First-principles data

## cubic boron monoarsenide, point defect Clᵢ
HSE06 results
nearest-neighbor Cl-B distance (charge state +1): 1.72 Å
nearest-neighbor Cl-B distance (charge state 0): 1.80 Å
nearest-neighbor Cl-B distance (charge state -1): 1.79 Å

## c-boron monophosphide, point defect Clᵢ
DD-RSH-CAM results
nearest-neighbor Cl-B distance (charge state +1): 1.71 Å
nearest-neighbor Cl-B distance (charge state 0): 1.71 Å
nearest-neighbor Cl-B distance (charge state -1): 1.76 Å

## h-BN [P63/mmc], Cl on N's site
DD-RSH-CAM results
nearest-neighbor Cl-B distance (charge state -2): 1.84 Å
chlorine displacement from the lattice site in the -2 charge state: 1.96 Å